According to r2SCAN meta-GGA, a Zn atom (bonded to 4 O; 3.82 Å from the defect) at interstitial H (charge -1; as H on metal; nearest metals Zn at 1.6 Å, Zn at 1.6 Å, Zn at 2.8 Å, Zn at 2.9 Å and Zn at 3.2 Å) in amorphous Ga-Zn oxide (Ga:Zn = 1:5) (remark: such values missed their lab check; a learned potential made the glass; usually not the lowest form at this charge; includes a lasting rearrangement of the glass) has a C_Q (e²qQ/h) of ⁶⁷Zn of 18.7 MHz and a quadrupolar asymmetry parameter η_Q of 0.74.

At the r2SCAN meta-GGA level, a Zn atom (with a share of the trapped electrons; neighbours O at 2.01, 2.08 and 2.15 Å; nearest metal In at 2.61 Å; 5.16 Å from the defect) at interstitial H (charge -1; as a hydroxyl; nearest metals Zn at 2.3 Å, Zn at 2.5 Å, Zn at 2.5 Å, Zn at 2.5 Å and In at 2.8 Å) in amorphous oxide of In and Zn in the atomic ratio 1:5 (remark: such values missed their lab check; a learned potential made the glass; it may ionize in a larger cell; metals trap two of the electrons, and in HSE06 such forms are almost never as stable as charge +1; includes a lasting rearrangement of the glass) shows a C_Q (e²qQ/h) of ⁶⁷Zn of -15.4 MHz and a quadrupolar asymmetry parameter η_Q of 0.07.

According to LAK on r2SCAN geometries, a Zn atom (neighbours O at 1.88, 1.96 and 2.02 Å; H at 1.68 Å; nearest metal Zn at 2.72 Å; 1.68 Å from the defect) at an O vacancy holding two H (charge +2; as one H on metal and a hydroxyl; the missing O was bonded to 1 In and 3 Zn; nearest metals Zn at 1.7 Å, In at 1.9 Å, Zn at 2.2 Å, Zn at 2.7 Å and In at 3.3 Å) in amorphous oxide of In and Zn in the atomic ratio 1:2 (remark: such values missed their lab check; a learned potential made the glass) has a C_Q (e²qQ/h) of ⁶⁷Zn of -23.4 MHz and a quadrupolar asymmetry parameter η_Q of 0.45.